gaseous V(tBu)Cl3, name: (tert-butyl)trichlorovanadium; ωB97X-D3(BJ); max. bond angle Cl-V-Cl 114 °